Compound  System  Method  Remark  Shortest bond from adsorbate S to surface La [Å]
EtSH adsorbed on bare hexagonal La2O3(0001)  intact molecule, surface coverage 0.83 nm^-2  r²SCAN+rVV10  at best metastable, as a reacted form is lower in r2SCAN+rVV10  3.20